Simulation summary

LAK on r²SCAN geometries gives an H atom (neighbours Ga at 1.62 Å (which has 3 O), Ga at 1.80 Å (4 O); nearest O at 2.56 and 2.76 Å) at an O vacancy holding one H (charge -1; as H on metal; the missing O was bonded to 3 Ga; nearest metals Ga at 1.8 Å, Ga at 1.8 Å, Ga at 2.6 Å, Ga at 3.4 Å and Ga at 3.5 Å) in amorphous indium-gallium oxide (1:5 In:Ga) (remark: such values missed their lab check, which had only other elements; a learned potential made the glass; metals trap two of the electrons, and in HSE06 such forms are almost never as stable as charge +1; includes a lasting rearrangement of the glass) a quadrupole coupling C_Q of ²H of 0.104 MHz and a field-gradient asymmetry η of 0.03.
HSE06 on r²SCAN geometries gives an H atom (neighbours Zn at 1.68 Å (which has 3 O), In at 1.86 Å (4 O); nearest O at 2.72 and 2.79 Å) at an O vacancy holding two H (charge 0; as two H on metals; the missing O was bonded to 2 In and 1 Zn; nearest metals Zn at 1.8 Å, In at 1.9 Å, In at 2.4 Å, In at 3.1 Å and Zn at 3.6 Å) in amorphous indium-zinc oxide (1:2 In:Zn) (remark: such values missed their lab check, which had only other elements; a learned potential made the glass) a quadrupole coupling C_Q of ²H of 0.052 MHz and a field-gradient asymmetry η of 0.77.
r2SCAN meta-GGA predicts that an H atom (neighbours In at 1.74 Å (which has 4 O); nearest O at 2.67 and 2.84 Å) at interstitial H (charge -1; as H on metal; nearest metals In at 1.7 Å, Zn at 2.7 Å, Zn at 2.9 Å, Ga at 3.3 Å and Ga at 3.8 Å) in amorphous In-Ga-Zn oxide (In:Ga:Zn = 2:3:1) (remark: such values missed their lab check, which had only other elements; a learned potential made the glass; usually not the lowest form at this charge; includes a lasting rearrangement of the glass) has a quadrupole coupling C_Q of ²H of 0.058 MHz and a field-gradient asymmetry η of 0.13.
r2SCAN meta-GGA gives an H atom (neighbours In at 1.80 Å (which has 5 O), In at 1.92 Å (5 O); nearest O at 2.56 and 2.63 Å) at interstitial H (charge -1; as H on metal; nearest metals In at 1.8 Å, In at 1.9 Å, Zn at 2.9 Å, In at 3.0 Å and In at 3.2 Å) in amorphous indium-zinc oxide (2:1 In:Zn) (remark: such values missed their lab check, which had only other elements; a learned potential made the glass; usually not the lowest form at this charge) a quadrupole coupling C_Q of ²H of 0.072 MHz and a field-gradient asymmetry η of 0.11.
r2SCAN meta-GGA gives an H atom (of a hydroxyl; nearest O at 1.021 and 1.56 Å; its O has Ga at 1.95 Å (which has 4 O), Zn at 2.05 Å (4 O), Zn at 2.11 Å (4 O)) at an O vacancy holding two H (charge +2; as one H on metal and a hydroxyl; the missing O was bonded to 2 In and 2 Zn; nearest metals In at 2.1 Å, In at 2.1 Å, Zn at 2.2 Å, Zn at 2.5 Å and Ga at 3.4 Å) in InGaZnO4 (amorphous, quench rate = 3 K/ps) (remark: such values missed their lab check, which had only other elements; a learned potential made the glass) a quadrupole coupling C_Q of ²H of 0.147 MHz and a field-gradient asymmetry η of 0.06.
LAK on r²SCAN geometries predicts that an H atom (of a hydroxyl; nearest O at 0.992 and 1.59 Å; its O has Zn at 2.01 Å (which has 4 O), Zn at 2.04 Å (4 O), Zn at 2.11 Å (4 O)) at interstitial H (charge -1; as a hydroxyl; nearest metals Zn at 2.4 Å, Ga at 2.4 Å, Zn at 2.5 Å, Zn at 2.7 Å and Zn at 2.7 Å) in amorphous gallium-zinc oxide (1:5 Ga:Zn) (remark: such values missed their lab check, which had only other elements; a learned potential made the glass; metals trap two of the electrons, and in HSE06 such forms are almost never as stable as charge +1; includes a lasting rearrangement of the glass) has a quadrupole coupling C_Q of ²H of 0.199 MHz and a field-gradient asymmetry η of 0.01.
HSE06 on r²SCAN geometries gives an H atom (neighbours Zn at 1.67 Å (which has 3 O), Zn at 1.76 Å (3 O), Zn at 1.92 Å (3 O); nearest O at 2.46 and 2.78 Å; H at 2.07 Å) at an O vacancy holding two H (charge 0; as two H on metals; the missing O was bonded to 1 Ga and 3 Zn; nearest metals Zn at 2.0 Å, Ga at 2.2 Å, Zn at 2.3 Å, Zn at 2.3 Å and Ga at 3.3 Å) in amorphous gallium-zinc oxide (1:2 Ga:Zn) (remark: such values missed their lab check, which had only other elements; a learned potential made the glass) a quadrupole coupling C_Q of ²H of -0.049 MHz and a field-gradient asymmetry η of 0.14.
r2SCAN meta-GGA predicts that an H atom (of a hydroxyl; nearest O at 1.019 and 1.56 Å; its O has Zn at 2.06 Å (which has 4 O), In at 2.16 Å (5 O), In at 2.30 Å (6 O)) at interstitial H (charge +1; as a hydroxyl; nearest metals Zn at 2.3 Å, Zn at 2.4 Å, In at 2.6 Å, In at 2.8 Å and In at 2.9 Å) in amorphous indium-zinc oxide (1:3 In:Zn) (remark: such values missed their lab check, which had only other elements; a learned potential made the glass) has a quadrupole coupling C_Q of ²H of 0.151 MHz and a field-gradient asymmetry η of 0.08.
HSE06 on r²SCAN geometries predicts that an H atom (neighbours Zn at 1.58 Å (which has 3 O); nearest O at 2.62 and 2.66 Å) at interstitial H (charge -1; as H on metal; nearest metals Zn at 1.6 Å, In at 2.6 Å, Zn at 2.7 Å, Ga at 3.1 Å and Zn at 3.1 Å) in amorphous In-Ga-Zn oxide (In:Ga:Zn = 5:1:6) (remark: such values missed their lab check, which had only other elements; a learned potential made the glass; usually not the lowest form at this charge; includes a lasting rearrangement of the glass) has a quadrupole coupling C_Q of ²H of 0.062 MHz and a field-gradient asymmetry η of 0.14.
LAK on r²SCAN geometries gives an H atom (of a hydroxyl; nearest O at 1.002 and 1.64 Å; its O has Ga at 1.90 Å (which has 4 O), Ga at 1.95 Å (5 O)) at interstitial H (charge +1; as a hydroxyl; nearest metals Ga at 2.2 Å, Ga at 2.4 Å, Ga at 2.5 Å, In at 2.9 Å and Ga at 3.3 Å) in amorphous indium-gallium oxide (1:2 In:Ga) (remark: such values missed their lab check, which had only other elements; a learned potential made the glass) a quadrupole coupling C_Q of ²H of 0.182 MHz and a field-gradient asymmetry η of 0.01.
LAK on r²SCAN geometries predicts that an H atom (neighbours Ga at 1.60 Å (which has 4 O), In at 2.08 Å (5 O); nearest O at 2.51 and 2.54 Å) at interstitial H (charge -1; as H on metal; nearest metals Ga at 1.6 Å, In at 2.1 Å, Zn at 2.9 Å, Zn at 3.4 Å and Zn at 3.4 Å) in amorphous In-Ga-Zn oxide (In:Ga:Zn = 1:2:1) (remark: such values missed their lab check, which had only other elements; a learned potential made the glass; usually not the lowest form at this charge; includes a lasting rearrangement of the glass) has a quadrupole coupling C_Q of ²H of 0.093 MHz and a field-gradient asymmetry η of 0.07.